Computed values

With HSE06 ΔSCF on r²SCAN+rVV10 geometries, we obtain for a Hf atom (bonded to 3 N and 5 C, and to O of the surface) of intact adsorbed HfCp(NMe2)3 on amorphous HfO2 with 6.7 OH groups/nm² (coverage 0.84 per nm²) (remark: its lab check passed, but had no case like this; one small patch, and a learned potential made the glass; at best metastable, as a reacted form is lower; a bond of the surface opens; less sure for a transition metal in a compound) a binding energy offset of the hafnium 4f7/2 photoemission peak from the substrate's own peak of 0.12 eV.